Calculations on La$_2$AgAu (Amm2, orthorhombic) with DFT-r2SCAN yield a resistivity at 300 K of 36.3 μΩ cm.

With DFT (LDA), we obtain for A15 V3Ge (Pm-3n) a density of states within about 0.2 eV of the Fermi level of 1.555 states/eV per atom.